{"formula": "Ti2Zn3Al3", "sg": "Pmmm", "case": "neutral Al vacancy (site 2 of 3), 32-atom cell, from the pure elements", "xc": "optB88-vdW", "remark": "doubtful: it includes the strain energy of another functional's geometry", "defect formation enthalpy ΔH_f [eV]": 2.1}
{"formula": "La4MgZn", "sg": "P4/mmm", "case": "Sn_Mg center, substitution level 1/4", "xc": "GGA-PBEsol", "substitution energy E_sub [eV]": -1.3}
{"formula": "Ba3GeO5", "sg": "P-43m", "case": "Ca_Ba center, substitution level 1/12", "xc": "r²SCAN", "substitution energy E_sub [eV]": -0.2}
{"formula": "Ta2NbSiC4", "sg": "P3m1", "case": "(11-20) surface, 8.2 Å film", "xc": "HSE", "electronic density of states near the Fermi level (within about 0.2 eV) [states/eV per atom]": 0.255}
{"formula": "NbSc2Zn", "sg": "P4/mmm", "case": "(110) face, 6.5 Å thick layer", "xc": "r²SCAN", "γ_surf [J/m^2]": 1.3}
{"formula": "B33 HfPt", "sg": "Cmcm", "case": "neutral Pt_Hf center, Hf-rich case, periodic cell with 24 atoms", "xc": "MACE-MPA-0 (machine-learned potential)", "defect formation enthalpy ΔH_f [eV]": 3.7}
{"formula": "N2Ti3Zr", "sg": "Amm2", "case": "(010) face, 10.4 Å thick layer", "xc": "MS1", "electronic density of states near the Fermi level (within about 0.2 eV) [states/eV per atom]": 0.706}
{"formula": "BiK4O12Ta3", "sg": "Im-3m", "case": "Nb_Ta center, substitution level 1/6", "xc": "GGA-PBEsol", "substitution energy E_sub [eV]": 0.7}